Calculations on monoclinic ordered In0.5Ga0.5As [Cm, no. 8] (Cm atomic arrangement with 44% mixed pairs) with HSE06 hybrid DFT (remark: doubtful: it includes the strain energy of another functional's geometry) yield a total energy with respect to the Cm configuration with 61% unlike-atom pairs of 10.39 meV per atom.
With PBE+D3, we obtain for Al2AsSb [Cm] (Cm order with 44% unlike pairs) (remark: doubtful: it includes the strain energy of another functional's geometry) a total energy with respect to the Cm configuration with 61% unlike-atom pairs of 9.900 meV per atom.